Simulation summary

When an O atom (bonded to 2 In, 1 Ga and 1 Zn; 2.77 Å from the defect) at an O vacancy holding one H (charge +1; as H on metal; the missing O was bonded to 1 In, 1 Ga and 1 Zn; nearest metals In at 1.9 Å, Ga at 2.3 Å, Zn at 2.4 Å, In at 2.8 Å and In at 3.4 Å) in amorphous InGaZnO4 is calculated with r2SCAN meta-GGA (remark: not checked against measurements; a learned potential made the glass; without the cell's charged background, about 0.2 eV higher per unit of positive charge; with the core hole its sign may differ), the initial-state ΔBE(O 1s) vs. the O mean in the defect-free film is 0.38 eV and the initial-state ΔBE(O 1s) vs. the same atom without the defect is -0.17 eV.